Simulation summary

When the B interstitial in monoclinic hafnium oxide (total magnetic moment 1 μB for q = 0 and 0 μB for q = -1) is calculated with HISS (remark: one charge is never the lowest (negative U); such values missed their lab check), the relaxation energy (charge 0, from the geometry of charge -1) is 1.67 eV and the relaxation energy (charge -1, from the geometry of charge 0) is 1.29 eV.
We ran LC-ωPBE-D3(BJ)/SMD//B3LYP-D4 on the aqueous cleavage of the Si-C bond of Si(OH)3-CH2SiH3 (a cluster model of SiC or SiCO) by OH⁻ (no further explicit waters, etchant at 1 mol/L, associative path) (remark: this method missed its lab check; with so few waters the separated reactants lie too high, so the etchant seems too reactive) and found that its Gibbs energy of the reactant complex relative to the separated reactants (25 °C) is -44.4 kJ/mol, its Gibbs energy of the first transition state relative to the separated reactants (Si-O forms, 25 °C) is 16.5 kJ/mol, its Gibbs energy of the intermediate relative to the separated reactants (adduct, 25 °C) is -13.8 kJ/mol, its Gibbs energy of the second transition state relative to the separated reactants (Si-C breaks and H transfer, 25 °C) is 50.8 kJ/mol and its Gibbs energy of the product complex relative to the separated reactants (25 °C) is -110.9 kJ/mol.
When gaseous GaBr3(C2H4)⁺ (doublet, cation of: tribromo(ethylene)gallium) is calculated with ωB97X-D3(BJ), the highest Hirshfeld spin population on one Br atom is 0.50 and the Hirshfeld spin population on the ethylene ligand is 0.00.
When the reaction N-H* + HfCl4 → N-HfCl3* + HCl (first ligand exchange) on α-cristobalite SiO2(101) with 4.9 NH2/nm² (1.63 nm² surface cell) is calculated with r²SCAN+rVV10 (remark: the surface is metastable, as it has a lower form), the Bader charge of the reacting H atom at the transition state is 0.43 e, the Bader charge of the reacting Hf atom at the transition state is 2.52 e and the Bader charge of the reacting Cl atom at the transition state is -0.60 e.
We ran DFT-r2SCAN on an In atom (neighbours O at 1.98, 2.26, 2.35, 2.39 and 2.51 Å; H at 1.79 Å; nearest metal Ga at 3.10 Å; 1.79 Å from the defect) at an O vacancy holding two H (charge +2; as one H on metal and a hydroxyl; the missing O was bonded to 3 In and 1 Zn; nearest metals In at 2.0 Å, In at 2.3 Å, In at 2.4 Å, Zn at 2.4 Å and Zn at 3.0 Å) in InGaZnO4 in the amorphous state (remark: such values missed their lab check, which had only other elements; a learned potential made the glass) and found that its quadrupole coupling C_Q of ¹¹⁵In is -527 MHz and its field-gradient asymmetry η is 0.28.
We ran DFT-r2SCAN on C at the Al position neighboring the H interstitial in α-alumina (charge +2, C1 symmetry, local vibrational mode: the 3rd highest of 6) (remark: its lab check passed, but had no case like this; may depend on the cell's size and k-points) and found that its harmonic wavenumber is 1475 cm-1, its harmonic wavenumber (¹³C in place of ¹²C at the defect's C) is 1433 cm-1 and its harmonic wavenumber (¹⁸O in place of ¹⁶O at an O 1.29 Å from the defect's C) is 1463 cm-1.
When Ga at the C position in 4H-silicon carbide (4H, C(h) site, charge state +2, 3 unpaired electrons, free-carrier scattering neglected, defect concentration 1×10²⁰ cm⁻³) is calculated with r²SCAN + T-matrix and Boltzmann transport (remark: this method missed its lab check on dopants that give free carriers; the defect's scattering is probably a little low; leaves out scattering by the defect's spin or reorientation), the mean phonon-defect scattering rate from the force-constant change alone (2 THz) is 0.27 ns⁻¹, the mean phonon-defect scattering rate from the force-constant change alone (3 THz) is 1.4 ns⁻¹, the mean phonon-defect scattering rate from the force-constant change alone (4 THz) is 4.8 ns⁻¹, the mean phonon-defect scattering rate from the force-constant change alone (6 THz) is 88 ns⁻¹, the mean phonon-defect scattering rate from the force-constant change alone (8 THz) is 150 ns⁻¹ and the mean phonon-defect scattering rate from the force-constant change alone (12 THz) is 100 ns⁻¹.
When bcc Mo(110) with one adsorbed H atom per cell (112 Å² surface cell) is calculated with r²SCAN + Boltzmann transport (remark: this method missed its lab check), the diffuseness 1 - p of electron scattering (share of drift momentum lost, 0 if specular) is 0.179, the added resistivity times thickness per surface of a thick film (averaged over current directions) is 1.88 μΩ cm nm, the added resistivity times thickness per surface of a thick film (current along [001]) is 2.19 μΩ cm nm, the added resistivity times thickness per surface of a thick film (current along [1-10]) is 1.57 μΩ cm nm, the diffuse-scattering cross-section per defect is 8.1 Å² and the rise in resistivity times thickness over the clean surface's, scaled to one defect per nm² is 0.86 μΩ cm nm.
We ran binary-encounter-Bethe (BEB) theory on Hartree-Fock orbitals with an ωB97M-V threshold on gaseous ZnMe2(NMe3) (name: dimethyl(trimethylamine)zinc) (remark: not checked against measurements) and found that its peak total electron-impact ionization cross section is 19.3 Å² and its electron energy at the peak of the ionization cross section is 78 eV.
When the gas-phase ion-pair formation e⁻ + Nb(NH2) → Nb⁺ + NH2⁻ + e⁻ is calculated with r²SCAN-D4//ωB97X-D3(BJ) (remark: not checked against measurements; an atom's spin-orbit lowering may be too small), the thermochemical threshold energy at 0 K is 10.30 eV.
When an intermediate of the gas-phase oxidative addition RhCp + Si2H6 → Rh(SiH3)2Cp (total spin 1, having the pre-existing bonds as well as the new ones) is calculated with PW6B95-D3(BJ)//ωB97X-D3(BJ) (remark: not checked against measurements), the enthalpy at 298 K relative to the separated reactants is -136.3 kJ/mol.
When the reaction cyclo[C(CHC)CHCHCHCH]* → CHCHCHC(CH)CHC* on Ru(0001) precovered with 2.0 CN per nm² (surface cell area 1.02 nm²) is calculated with r²SCAN+rVV10//rev-vdW-DF2 (remark: not checked against measurements), the reaction energy (each species adsorbed separately) is 0.41 eV.
We ran harmonic transition-state theory on optB88-vdW//rev-vdW-DF2 on the reaction BC* → B* + C* on Al/Ni-terminated NiAl(110) (remark: the same calculation in rev-vdW-DF2 missed its lab check on barriers; the saddle has no imaginary mode on a rigid slab) and found that its log10 of the forward rate constant in s⁻¹ (200 °C) is -0.4, its log10 of the forward rate constant in s⁻¹ (300 °C) is 2.0, its log10 of the forward rate constant in s⁻¹ (400 °C) is 3.6 and its log10 of the backward rate constant in s⁻¹ (300 °C, per site at unit coverages) is 2.4.
When the gas-phase protolysis SiCl4 + HN(CH3)2 → SiCl3N(CH3)2 + HCl is calculated with transition-state theory with Eckart tunneling on ωB97M-V//ωB97X-D3(BJ) (remark: this method missed its lab check on rates), the log10 of the reaction probability per collision (100 °C, high-pressure limit) is -10.0, the log10 of the reaction probability per collision (200 °C, high-pressure limit) is -9.1, the log10 of the reaction probability per collision (300 °C, high-pressure limit) is -8.4 and the log10 of the reaction probability per collision (400 °C, high-pressure limit) is -7.9.
We ran r²SCAN+rVV10 on the reaction B-O + NH3 → B-NH2 + H-O of one molecule with one B-O bond in B-doped silica glass with B/Si = 4/15 (simulated as Si30B8O72) (single site picked for low TS energy, d(B–O) = 1.36 Å, attacked B coordination 3 O, leaving O coordination 1 B + 1 Si, ∠B–O–Si = 141°) (remark: not checked against measurements; the glass is a bond-switching model) and found that its energy of the molecule beside the bond before it reacts (relative to the free gas and the empty glass) is -1.06 eV.
When OH on an outer site of N in free-standing monolayer MoSi2N4 is calculated with DFT-HSE06 (remark: such sites, shapes and spins missed their lab check), the net spin moment (charge +1) is 1 μB and the net spin moment (charge 0) is 0.0 μB.